First-principles data

C$_{16}$H$_6$O$_8$Pb$_2$ [#12] by r²SCAN+rVV10 => elastic constant (C46) 7.1 GPa